Compound	Space group	System	Functional	Remark	Formation enthalpy [eV per atom]
Ga2AlAsSe3	Cm, monoclinic	-	r²SCAN	-	-0.72
SrCu3Si2	P63/mmc	-	HSE06	doubtful: it includes the strain energy of another functional's geometry	-0.18
Ta2Mo	I4/mmm, tetragonal	-	r2SCAN+SOC	doubtful: it includes the strain energy of another functional's geometry	-0.16
ZrNb3N4	P-6m2, hexagonal	-	HSE06	doubtful: it includes the strain energy of another functional's geometry	-1.37
Mn8Co10NiPd	I4/mmm	-	PBEsol	-	0.08
Rb6Li2Ag4Bi3Sb	Cm, monoclinic	-	PBEsol	-	-0.26
Ga2Sn2Bi	P4/mbm, tetragonal	-	r2SCAN+SOC	-	0.18
Zr3IrRh2Zn3	P-62m, hexagonal	-	r²SCAN	-	-0.67
Ga2AsSb	P2_1, monoclinic	-	r²SCAN	-	0.05
Mo5S3Se7	Cm	sheet, 1 layer	HSE06+D3(BJ)	doubtful: it includes the strain energy of another functional's geometry	-0.69
Nb2CrFe3	R-3m, rhombohedral	-	PET-OMat-S (machine-learned potential)	-	-0.10
IrCo2Ga	F-43m	-	HSE06	doubtful: it includes the strain energy of another functional's geometry	-0.34
Mn2Fe3Co2	C2/m, monoclinic	-	MACE-MPA-0 (machine-learned potential)	-	0.03
FrPbBi	Imm2, orthorhombic	-	MS1	doubtful: it includes the strain energy of another functional's geometry	-0.29
Au5In	P2/m, monoclinic	-	r2SCAN+D3(BJ)+SOC	doubtful: it includes the strain energy of another functional's geometry	-0.09
Zr6Ru2LiZn3	I4mm, tetragonal	-	LDA	doubtful: it includes the strain energy of another functional's geometry	-0.31
Co5Pd3	P3m1, trigonal	-	HSE06	doubtful: it includes the strain energy of another functional's geometry	-0.12
Cd4LaZn	Pmma, orthorhombic	-	r²SCAN	-	-0.27
NaZn2AlSeS3	Cm	-	PET-MAD-S 1.6 (machine-learned potential)	-	-1.14
Cd3O2Cl2	P2_1/c, monoclinic	-	HSE06	-	-1.14
tantalum dioxide (TaO2)	P2_1/c, monoclinic	-	MACE-MPA-0 (machine-learned potential)	-	-2.76
PtSSe	R-3m, rhombohedral	free-standing 2D crystal, 1 layer thick	r2SCAN+rVV10	doubtful: it includes the strain energy of another functional's geometry	-0.38
Sc6SnPbS	P3m1, trigonal	-	r²SCAN	-	-0.78
Sc6RuGa2	P-62m, hexagonal	-	HSE06	doubtful: it includes the strain energy of another functional's geometry	-0.55
CoNiSi2	P2_1, monoclinic	-	PET-OMat-S (machine-learned potential)	-	-0.52
MnFeCo4Ni4	Pmm2	-	SevenNet-0 (machine-learned potential)	-	0.05
TiBi	P2_13, cubic	-	MS-PBEl	doubtful: it includes the strain energy of another functional's geometry	-0.21
HfTaGe	P4/nmm, tetragonal	-	r2SCAN+SOC	-	-0.62
VW4Si3	I4/mcm, tetragonal	-	PET-OMat-S (machine-learned potential)	-	-0.28
PdSiGe2P2	P1, triclinic	-	r²SCAN	-	-0.21
MgZn7SeTe7	Pmm2, orthorhombic	-	r²SCAN	-	-0.66
MgLuAlO4	R3m, rhombohedral	-	HSE06	-	-3.21